- cubic CoNi3Ge8 (Pm-3m, cubic): r2SCAN meta-GGA density 7.50 g/cm³, energy above competing phases 49 meV/atom, cohesive energy 4.23 eV/atom, states at Fermi level 0.35 per eV per atom
- orthorhombic Ir4CuB3 (Pmmm, orthorhombic): r2SCAN meta-GGA density 15.92 g/cm³, energy above competing phases 8 meV/atom, cohesive energy 6.59 eV/atom, states at Fermi level 0.31 per eV per atom
- rhombohedral La2Co7 (R-3m, rhombohedral): r2SCAN meta-GGA elongation of the equilibrium shape 1, flatness of the equilibrium shape 1.13, share of the equilibrium shape on its main form of face 32 %, mean surface energy of the equilibrium shape 1.25 J/m², formation energy of a 5 nm particle 0.213 eV per atom, sphericity of the equilibrium shape 0.94
- monoclinic SrCaLaBiO6 (Pc, monoclinic): HSE06 hybrid DFT volume 14.8 Å³/atom
- orthorhombic Sr3Au4Ga4 (Immm, orthorhombic), V_{Ga}[0] center, Ga-rich regime: r2SCAN meta-GGA formation energy 0.96 eV
- wolframite-type InVO4 (P2/c, monoclinic): HSE06 with spin-orbit coupling where it matters, at 300 K density-of-states mass of the electrons in HSE06 3.58 mₑ
- CdGaAl3Sb4Se (R3m), (11-26) surface: r²SCAN+rVV10 surface energy 0.76 J/m2
- tetragonal TaSiAs (P4/nmm, tetragonal), (100) face: r2SCAN meta-GGA (remark: on (100), next to Ta) barrier to splitting adsorbed H2 in r2SCAN 0.03 eV, transition-state energy for splitting H2 in r2SCAN -0.42 eV, energy of H2's fragments side by side in r2SCAN -1.28 eV
- monoclinic BiAuO2 (C2/c, monoclinic): r2SCAN meta-GGA volume 19.3 Å³/atom
- tetragonal HfZr5Si4 (P4/m, tetragonal): r2SCAN meta-GGA volume 18.6 Å³/atom
- orthorhombic Tl2Ni3S4 (Fmmm, orthorhombic): r2SCAN meta-GGA bulk modulus 33 GPa
- orthorhombic Sc3MgC4 (Immm, orthorhombic): r2SCAN meta-GGA net magnetic moment 0.00 μB/atom